Calculated properties

## InMg₂PtSr (I4mm, tetragonal), neutral missing Sr atom, 25-atom host supercell, chemical potentials taken from the elemental phases
r2SCAN+SOC results
remark: doubtful: it includes the strain energy of another functional's geometry
formation enthalpy: 2.27 eV

## Ti6Ir5 (Cmmm), neutral Ir interstitial, 33-atom cell, Ir-rich
optB88-vdW results
remark: doubtful: it includes the strain energy of another functional's geometry
formation enthalpy: -1.59 eV

## AuCu₇Sn₈ (P-3m1, trigonal), neutral missing Cu atom (site 4 of 4), 48-atom host supercell, chemical potentials taken from the elemental phases
DFT (PBEsol) results
formation enthalpy: 0.54 eV

## InNa₂S₄Tl (P2/m, monoclinic), neutral missing Tl atom, 32-atom host supercell, chemical potentials taken from the elemental phases
LAK results
remark: doubtful: it includes the strain energy of another functional's geometry
formation enthalpy: 4.34 eV

## S₈SnTi₂W (C2/m, monoclinic), neutral missing Ti atom, 36-atom host supercell, chemical potentials taken from the elemental phases
PET-OMAD-S (machine-learned potential) results
formation enthalpy: 5.75 eV

## MgYPd5P2 (P4/mmm), neutral O interstitial, 36-atom cell, from the pure elements
r2SCAN+rVV10 results
formation enthalpy: -0.58 eV

## HfN₃NbTa (P3m1, trigonal), neutral missing Nb atom (site 2 of 2), 48-atom host supercell, chemical potentials taken from the elemental phases
BEEF-vdW results
remark: doubtful: it includes the strain energy of another functional's geometry
formation enthalpy: 2.96 eV

## AlLaZn (C2/m, monoclinic), neutral missing Al atom, 24-atom host supercell, chemical potentials taken from the elemental phases
r2SCAN+SOC results
remark: doubtful: it includes the strain energy of another functional's geometry
formation enthalpy: 1.86 eV

## WSSe (Pm), neutral W vacancy (next to 2 S and 4 Se), 24-atom cell, from the pure elements
rev-vdW-DF2 results
formation enthalpy: 4.75 eV

## Nb₆WZn (I4/mmm, tetragonal), neutral missing Nb atom (8-fold site), 32-atom host supercell, chemical potentials taken from the elemental phases
HSE06 hybrid DFT results
remark: doubtful: it includes the strain energy of another functional's geometry
formation enthalpy: 3.00 eV

## Cl₃KMn (P2₁/m, monoclinic), neutral missing K atom, 30-atom host supercell, chemical potentials taken from the elemental phases
HSE06 hybrid DFT results
remark: not the ground state; doubtful: it includes the strain energy of another functional's geometry
formation enthalpy: 5.15 eV

## YbCu4In (F-43m), neutral Yb vacancy, 24-atom cell, from the pure elements
r2SCAN-L results
remark: doubtful: it includes the strain energy of another functional's geometry
formation enthalpy: 2.60 eV

## CaPd2Ag4 (I4/mmm), neutral Ag interstitial, 28-atom cell, from the pure elements
r2SCAN+SOC results
remark: doubtful: it includes the strain energy of another functional's geometry
formation enthalpy: 2.67 eV

## Pt2Ni3Sn4 (P3m1), neutral Ni vacancy (next to 2 Pt and 6 Sn), 36-atom cell, from the pure elements
DFT (PBEsol) results
formation enthalpy: 0.97 eV

## GeI₂SeSr₄ (P2/m, monoclinic), neutral missing I atom (site 2 of 2), 32-atom host supercell, chemical potentials taken from the elemental phases
MACE-MPA-0 (machine-learned potential) results
formation enthalpy: 3.53 eV

## AgIn₁₂Mg₃ (P4/mmm, tetragonal), neutral N interstitial defect, 32-atom host supercell, chemical potentials taken from the elemental phases
r2SCAN+rVV10 results
formation enthalpy: 0.45 eV